Pd13Tl9 in P-3m1, r2SCAN structure by r2SCAN + SOC -> average Fermi velocity 4.72 ×10⁵ m/s
nisbite (nickel diantimonide), r2SCAN-relaxed structure, c < a < b by DFT (PBEsol) -> average Fermi velocity 7.04 ×10⁵ m/s
L12 GeNi$_{3}$ in Pm-3m, cubic, r2SCAN-relaxed structure by LAK -> average Fermi velocity 1.93 ×10⁵ m/s
L12 Cu3Au in Pm-3m, r2SCAN structure by hybrid DFT (HSE06) -> average Fermi velocity 13.0 ×10⁵ m/s
LuPtSn in P-62m, hexagonal, r2SCAN-relaxed structure by r2SCAN + SOC -> average Fermi velocity 5.57 ×10⁵ m/s
NbPRu in Pnma, orthorhombic, r2SCAN-optimized geometry with lattice parameters b < a < c by hybrid DFT (HSE06) -> average Fermi velocity 3.88 ×10⁵ m/s
MgZn2-type Ru$_{2}$Sc, r2SCAN-relaxed structure by DFT (r2SCAN) -> average Fermi velocity 3.44 ×10⁵ m/s
Ca$_{4}$Pd$_{4}$Si$_{3}$ in C2/c, monoclinic, r2SCAN-optimized geometry with lattice parameters b < c < a by LAK -> average Fermi velocity 4.29 ×10⁵ m/s
CsCl-type AlY, r2SCAN-relaxed structure by hybrid DFT (HSE06) -> average Fermi velocity 7.48 ×10⁵ m/s
LaAlGe (lanthanum aluminum germanide) in I4$_{1}$md, tetragonal, r2SCAN-relaxed structure by r2SCAN + SOC -> average Fermi velocity 4.48 ×10⁵ m/s
half-Heusler LiInSn in F-43m, r2SCAN structure by hybrid DFT (HSE06) (remark: its Fermi surface is small, so slight doping could change this greatly) -> average Fermi velocity 4.80 ×10⁵ m/s
In$_{9}$KNi$_{2}$ in P6/mmm, hexagonal, r2SCAN-relaxed structure by r2SCAN + SOC -> average Fermi velocity 7.21 ×10⁵ m/s